Computed values

* orthorhombic YCoGa (Pnma): DFT-r2SCAN net magnetization 0.00 μB per atom
* tetragonal La6RhZn (I4/mmm): DFT-r2SCAN net magnetization 0.00 μB per atom
* KPdPuSe3 (Cmcm): r2SCAN+rVV10 net magnetization 0.00 μB per atom
* monoclinic Rh(Se2O5)(SeO4) (Cc): DFT-r2SCAN net magnetization 0.08 μB per atom
* cubic LaCeBe26 (F432): DFT-r2SCAN net magnetization 0.00 μB per atom
* Ti2NbPt (Ama2): DFT-r2SCAN net magnetization 0.00 μB per atom
* LiSr3MoO6 (C2/c): r2SCAN+U net magnetization 0.09 μB per atom
* trigonal Sc8O2N (P-3m1): DFT-r2SCAN net magnetization 0.00 μB per atom
* hexagonal Y10Ge3Te3 (P-62m): DFT-r2SCAN net magnetization 0.19 μB per atom
* W2O4(PO4) (P212121): r2SCAN+U net magnetization 0.09 μB per atom
* monoclinic Mn (manganese) (C2/m): DFT-r2SCAN net magnetization 0.00 μB per atom
* Sr2CePuN4 (P2/m): DFT-r2SCAN net magnetization 0.00 μB per atom
* tetragonal Ba2YMn3O8 (P4/mmm): r2SCAN+U net magnetization 0.00 μB per atom
* tetragonal Tl2MnSnTe4 (I-42m): r2SCAN+rVV10 net magnetization 0.00 μB per atom
* rhombohedral CaNbO3 (R-3c): DFT-r2SCAN net magnetization 0.03 μB per atom
* orthorhombic Fe4GaAl3 (Pmmm): DFT-r2SCAN net magnetization 0.00 μB per atom